{"formula": "reaction Al(CH3CH(CH2)CH3)(acac)* → Al(CH3CH(CH2)CH3)* + acac* on Al-terminated RuAl(100)", "case": "acac: acetylacetonate", "xc": "harmonic transition-state theory on rev-vdW-DF2", "remark": "this method missed its lab check on barriers; DFT didn't follow the whole path", "log10 of the forward rate constant in s⁻¹ (200 °C)": -8.8, "log10 of the forward rate constant in s⁻¹ (300 °C)": -4.7, "log10 of the forward rate constant in s⁻¹ (400 °C)": -1.7, "log10 of the backward rate constant in s⁻¹ (300 °C, per site at unit coverages)": 11.5}
{"formula": "cyclo[CH(O)CHCH2CHCHCH]_ads → cyclo[CH(O)CHCHCHCHCH]_ads + H_ads at the iridium (111) surface", "xc": "harmonic transition-state theory on RPBE//rev-vdW-DF2", "log10 of the forward rate constant in s⁻¹ (200 °C)": 6.6, "log10 of the forward rate constant in s⁻¹ (300 °C)": 7.8, "log10 of the forward rate constant in s⁻¹ (400 °C)": 8.7, "log10 of the backward rate constant in s⁻¹ (300 °C, per site at unit coverages)": 4.9}
{"formula": "splitting of surface-bound AlO into adsorbed aluminum and oxygen atoms on Mo(321)", "xc": "harmonic transition-state theory on r²SCAN+rVV10//rev-vdW-DF2", "remark": "the same calculation in rev-vdW-DF2 missed its lab check on barriers", "log10 of the forward rate constant in s⁻¹ (200 °C)": 3.9, "log10 of the forward rate constant in s⁻¹ (300 °C)": 5.5, "log10 of the forward rate constant in s⁻¹ (400 °C)": 6.6, "log10 of the backward rate constant in s⁻¹ (300 °C, per site at unit coverages)": 6.6}
{"formula": "RuCl2(CO)3* + Zn* → RuCl(CO)3* + ZnCl* step on the (0001) surface of Ru", "xc": "harmonic transition-state theory on r²SCAN+rVV10//rev-vdW-DF2", "remark": "the same calculation in rev-vdW-DF2 missed its lab check on barriers; only an estimate, as no saddle converged", "log10 of the forward rate constant in s⁻¹ (200 °C, per site at unit coverages)": 8.4, "log10 of the forward rate constant in s⁻¹ (300 °C, per site at unit coverages)": 9.1, "log10 of the forward rate constant in s⁻¹ (400 °C, per site at unit coverages)": 9.7, "log10 of the backward rate constant in s⁻¹ (300 °C, per site at unit coverages)": 5.9}
{"formula": "surface reaction SiBr4(a) → SiBr3(a) + Br(a) on the Si termination of HfSi(210) (unit cell axes b < c < a)", "xc": "harmonic transition-state theory on optB88-vdW//rev-vdW-DF2", "remark": "the same calculation in rev-vdW-DF2 missed its lab check on barriers", "log10 of the forward rate constant in s⁻¹ (200 °C)": 11.7, "log10 of the forward rate constant in s⁻¹ (300 °C)": 11.9, "log10 of the forward rate constant in s⁻¹ (400 °C)": 12.0, "log10 of the backward rate constant in s⁻¹ (300 °C, per site at unit coverages)": -10.3, "log10 of the reaction probability per collision from the gas (300 °C)": 0.0}
{"formula": "the reaction WO* → W* + O* on W(110)", "xc": "harmonic transition-state theory on RPBE//rev-vdW-DF2", "log10 of the forward rate constant in s⁻¹ (200 °C)": 2.5, "log10 of the forward rate constant in s⁻¹ (300 °C)": 4.3, "log10 of the forward rate constant in s⁻¹ (400 °C)": 5.5, "log10 of the backward rate constant in s⁻¹ (300 °C, per site at unit coverages)": 0.3}
{"formula": "reaction Ni(tmeda)Cl2* → NiCl2* + tmeda* on Ni-terminated δ-Ni2Si(100) (axes b < a < c)", "case": "tmeda: tetramethylethylenediamine", "xc": "harmonic transition-state theory on r²SCAN+rVV10//rev-vdW-DF2", "remark": "the same calculation in rev-vdW-DF2 missed its lab check on barriers; may be bound too weakly, as this method favours another spin; the path may rise further; only an estimate, as no saddle converged", "log10 of the forward rate constant in s⁻¹ (200 °C)": 13.0, "log10 of the forward rate constant in s⁻¹ (300 °C)": 13.1, "log10 of the forward rate constant in s⁻¹ (400 °C)": 13.1, "log10 of the backward rate constant in s⁻¹ (300 °C, per site at unit coverages)": -1.9, "log10 of the reaction probability per collision from the gas (300 °C)": 0.0}
{"formula": "SiI2* dissociation to SiI* + I* on Si-terminated PtSi(011) (cell axes ordered b < a < c)", "xc": "harmonic transition-state theory on RPBE//rev-vdW-DF2", "log10 of the forward rate constant in s⁻¹ (200 °C)": 12.7, "log10 of the forward rate constant in s⁻¹ (300 °C)": 12.6, "log10 of the forward rate constant in s⁻¹ (400 °C)": 12.6, "log10 of the backward rate constant in s⁻¹ (300 °C, per site at unit coverages)": 7.4, "log10 of the reaction probability per collision from the gas (300 °C)": 0.0}
{"formula": "NiCl* → Ni* + Cl* on the Al,Ni-terminated (110) face of NiAl", "xc": "harmonic transition-state theory on rev-vdW-DF2", "remark": "this method missed its lab check on barriers", "log10 of the forward rate constant in s⁻¹ (200 °C)": 8.0, "log10 of the forward rate constant in s⁻¹ (300 °C)": 8.8, "log10 of the forward rate constant in s⁻¹ (400 °C)": 9.4, "log10 of the backward rate constant in s⁻¹ (300 °C, per site at unit coverages)": 12.2}
{"formula": "HI* + Cl* → HCl* + I* on Co(0001)", "xc": "harmonic transition-state theory on rev-vdW-DF2", "remark": "this method missed its lab check on barriers", "log10 of the forward rate constant in s⁻¹ (200 °C, per site at unit coverages)": 12.2, "log10 of the forward rate constant in s⁻¹ (300 °C, per site at unit coverages)": 12.2, "log10 of the forward rate constant in s⁻¹ (400 °C, per site at unit coverages)": 12.2, "log10 of the backward rate constant in s⁻¹ (300 °C, per site at unit coverages)": 8.9}
{"formula": "Mo(NH2)F6* → MoF6* + NH2* on the Mo/N-terminated β-Mo2N(001) surface", "xc": "harmonic transition-state theory on rev-vdW-DF2", "remark": "this method missed its lab check on barriers; the barrier may be too low, as DFT didn't follow the whole path", "log10 of the forward rate constant in s⁻¹ (200 °C)": 9.7, "log10 of the forward rate constant in s⁻¹ (300 °C)": 10.4, "log10 of the forward rate constant in s⁻¹ (400 °C)": 10.9, "log10 of the backward rate constant in s⁻¹ (300 °C, per site at unit coverages)": 5.6}
{"formula": "SiHF3* → SiF3* + H* on Rh(111)", "xc": "harmonic transition-state theory on r²SCAN+rVV10//rev-vdW-DF2", "remark": "the same calculation in rev-vdW-DF2 missed its lab check on barriers; it probably has a faster way to split; no saddle was found on the path; the slab's lower magnetic state isn't used", "log10 of the forward rate constant in s⁻¹ (200 °C)": 12.4, "log10 of the forward rate constant in s⁻¹ (300 °C)": 12.6, "log10 of the forward rate constant in s⁻¹ (400 °C)": 12.7, "log10 of the backward rate constant in s⁻¹ (300 °C, per site at unit coverages)": -0.6, "log10 of the reaction probability per collision from the gas (300 °C)": -0.2}